When the Pd<sub>2</sub>P(111) surface (Fm-3m, #225) (film 19.6 angstroms in thickness) is calculated with BEEF-vdW, the work function is 4.64 eV.

When a two-dimensional structure of VZrHfS<sub>6</sub> (P312, #149) (thickness 1 layer) is calculated with r²SCAN+D3(BJ), the work function is 6.30 eV.

When the AlLaGe<sub>2</sub>(001) surface (Cmcm, #63) (film 9.4 angstroms in thickness) is calculated with DFT (LDA), the work function is 3.71 eV.

When the (110) surface of MgHfNiZn (F-43m) (6.7 Å film) is calculated with HISS+SOC, the work function is 4.05 eV.

When the (110) surface of MgV2Ir3 (P4/mmm) (9.9 Å film) is calculated with hybrid DFT (HSE06), the work function is 4.72 eV.

We ran DFT (r2SCAN) on the ordered FeGe<sub>0.5</sub>Si<sub>0.5</sub>(110) surface (P4/mmm, #123) (film 9.9 angstroms in thickness) and found that its work function is 4.79 eV.

When the (100) surface of Mg8Bi (I4/mmm) (19.4 Å film) is calculated with hybrid DFT (HSE06), the work function is 3.44 eV.

We ran hybrid DFT (HSE06) on the Pd<sub>3</sub>CoFe<sub>2</sub>(110) surface (P4/mmm, #123) (film 11.2 angstroms in thickness) and found that its work function is 4.41 eV.

We ran DFT (LDA) on the Al<sub>2</sub>Co<sub>3</sub>Mo(101) surface (P4/mmm, #123) (film 7.9 angstroms in thickness) and found that its work function is 4.41 eV.

We ran DFT (LDA) on the Ti<sub>3</sub>Nb<sub>2</sub>C<sub>5</sub>(100) surface (C2/m, #12) (film 17.8 angstroms in thickness) and found that its work function is 4.15 eV.

We ran DFT (LDA) on a two-dimensional structure of Sn<sub>2</sub>NbS<sub>6</sub> (C2/m, #12) (thickness 1 layer) and found that its work function is 5.92 eV.

When the FeLa(11-20) surface (R-3m, #166) (film 5.9 angstroms in thickness) is calculated with DFT (PBEsol), the work function is 2.92 eV.